| Compound | Space group | Method | Enthalpy of formation [eV/atom] |
|---|---|---|---|
| BaKGe6 | P-6m2, No. 187 | r²SCAN+rVV10 | -0.20 |